| Crystal | Space group | System | Functional | Remark | Highest Γ-point phonon frequency [cm⁻¹] |
|---|---|---|---|---|---|
| Cu2HgSnSe3Te | Cm | -1% biaxial strain in the (010) plane | DFT-PBEsol | without LO-TO splitting | 220 |
| FrCs₃Br₄ | Cmmm | (010) in-plane biaxial strain of -2.25% | DFT (r2SCAN) | without LO-TO splitting | 90 |
| YHBrI | P6₃mc | uniaxial strain ∥ [0001]: +1% | r2SCAN+D3(BJ) | without LO-TO splitting | 1013 |
| TaNbSi₂C₄ | P3m1 | (10-10) in-plane biaxial strain of -3% | DFT-PBEsol | without LO-TO splitting | 782 |
| CrP₂ | P6₃/mmc | - | PET-OMat-S (machine-learned potential) | without LO-TO splitting | 550 |
| Sn₄SSeTe₂ | R-3m | - | DFT-PBEsol | without LO-TO splitting | 190 |
| MgPt₂Sn | I4/mmm | - | DFT (r2SCAN) | without LO-TO splitting | 253 |
| MoAs₂ | P6₃/mmc | with the lattice vectors of CrAs₂ | DFT-PBEsol | without LO-TO splitting | 433 |